transition-state theory on HSE06-D3(BJ)//r2SCAN+rVV10 (no better than guessing on published processes) gives the initial uptake of dichlorobis(cyclopentadienyl)hafnium with no inhibitor on amorphous WO<sub>3</sub> surface (4.1 OH nm⁻²) representing the native oxide on W compared with the amorphous SiO<sub>2</sub> surface (4.1 OH nm⁻²) (precursor at 10 Pa) (remark: r2SCAN+rVV10 missed its lab check on sticking probabilities; first steps on ideal surfaces, not a film's selectivity; one patch of a glass that a learned potential made; the reference surface relaxed to a lower form; the slab has a lower form; this approach missed its lab check on selectivity; uptake on SiO2 may be too low; uptake on oxidised W may be too low) an orders of magnitude in uptake-rate ratio, oxidized W over SiO<sub>2</sub>, at 250 °C of 2.1.